Simulation summary

formula	symmetry	system	functional	remark	smallest-magnitude principal value of the ⁶⁷Zn hyperfine tensor [MHz]	intermediate-magnitude principal value of the ⁶⁷Zn hyperfine tensor [MHz]	largest-magnitude principal value of the ⁶⁷Zn hyperfine tensor [MHz]
alpha-alumina	-	Zn–vacancy complex (Zn_Al–V_Al), charge -1, spin 3/2, about C1 symmetry, nucleus: Zn with 6 O at 1.93 to 2.18 Å, part of the defect, 4.69 Å from the atom with the most spin	HSE06	the ground state is unsure; the isotropic part lacks core polarization	-6.01	-11.3	-12.1
wurtzite zinc oxide	-	Cu–N complex (Cu_Zn–N_O), charge +3, spin 1/2, about Cs symmetry, nucleus: Zn with 3 O at 1.91 Å, 3.16 Å from the atom with the most spin, mean of 2 alike	HSE06	may be spin-contaminated; the isotropic part lacks core polarization	2.23	2.34	6.63
InGaZnO4	P2/m	N on O's site next to W on In's site, Ga and Zn ordered in rows, charge +1, spin 1/2, on the In site with 6 O at a mean 2.19 Å and the O site with 1 Ga and 3 In at a mean 2.15 Å, about Cs symmetry, nucleus: Zn with 4 O at 1.96 to 2.02 Å, 3.64 Å from the atom with the most spin, mean of 2 alike	HSE06	sensitive to the k-mesh; the isotropic part lacks core polarization	3.35	3.38	4.13